We ran r2SCAN meta-GGA on Mg4TeSe2S (Pmn21) and found that its magnetic moment is 0.00 μB/atom.
When ordered Hf0.5Zr0.5C (R-3m) is calculated with r2SCAN meta-GGA, the magnetic moment is 0.00 μB/atom.
When normal spinel ZnFe2O4 is calculated with r2SCAN+U, the magnetic moment is 0.00 μB/atom.
We ran HSEsol on ordered In0.75Al0.25Sb (P-43m) and found that its magnetic moment is 0.00 μB/atom.
We ran r2SCAN meta-GGA on spinel HgCr2O4 (remark: the magnetic order is undecided) and found that its magnetic moment is 0.86 μB/atom.
We ran r2SCAN meta-GGA on Ti3B3N (Cmcm) and found that its magnetic moment is 0.00 μB/atom.
We ran r2SCAN meta-GGA on W4Mo5 (I4/mmm) and found that its magnetic moment is 0.00 μB/atom.
We ran r2SCAN meta-GGA on TiV2O4 (C2/m) and found that its magnetic moment is 0.00 μB/atom.